DFT results

C14H14N4O6 (space group P-1), at 2 GPa by r2SCAN+D3(BJ) -> theoretical band gap 2.2 eV
Mo3 S2 Se6 Sn1 (space group P3m1) by MACE-MPA-0 (machine-learned potential) (remark: doubtful: it includes the strain energy of another functional's geometry) -> formation energy -0.5 eV per atom
MnNi2Bi3S6 (space group C2/m) by HSE -> theoretical band gap 0.0 eV
In3 S4 (space group Fd-3m), +2% biaxial strain in the (001) plane, other dimensions held by AM05 -> density of states within about 0.4 eV of the Fermi level 0.343 states/eV per atom
I6 K2 Sc1 Tl1 (space group R3) by r2SCANh -> theoretical smallest direct gap 3.304 eV
Hf4 N4 Ti1 (space group I4/m) by GGA-PBEsol -> density of states within about 0.2 eV of the Fermi level 0.464 states/eV per atom
Li1 Na1 Nb2 S4 (space group P-3m1) by HSE -> elastic Debye temperature 478.2 K
Co7 Cu1 Ni2 (space group P3m1), -3.6% uniaxial strain along [0001] by r²SCAN -> mean transverse strain 0.885 %
Ni2 Ta1 Zn1 (space group P4/mmm) by GGA-PBEsol -> elastic constant C13 168.6 GPa, elastic constant C33 234.4 GPa, elastic constant C44 125.8 GPa, Poisson's ratio (Hill average) 0.332, longitudinal speed of sound in a polycrystal 4.960 km/s, transverse speed of sound in a polycrystal 2.487 km/s
Ti3Rh2Cu2Al (space group Pmm2) by r²SCAN -> lattice constant a 4.342 Å, lattice constant b 4.411 Å, lattice constant c 6.094 Å, density 7.163 g/cm³, mean distance to the nearest neighbour 2.499 Å, shortest distance from Ti to its first shell of neighbours 2.475 Å
Ca2 O6 Ta1 Zr1 (space group Fm-3m) by HSE -> density of states within about 0.2 eV of the Fermi level 0.178 states/eV per atom
Au7 Ni2 (space group P-31m), -0.5% uniaxial strain along [1-100] by r²SCAN -> mean transverse strain 0.212 %
CsHgInF6 (space group P312) by LDA -> theoretical band gap 2.9 eV
Fe3CoPtNi7 (space group Pmmm), +0.5% biaxial strain in the (001) plane by EAM (force field) -> volume 11 Å³ per atom
Ag1 Ni2 Zr5 (space group P-4m2) by SevenNet-0 (machine-learned potential) (remark: without LO-TO splitting) -> highest zone-center phonon frequency 245 cm⁻¹
F6 Mg1 Zr1 (space group P4/mmm), +0.8% biaxial strain in the (001) plane by OFR2 -> theoretical band gap 0.0 eV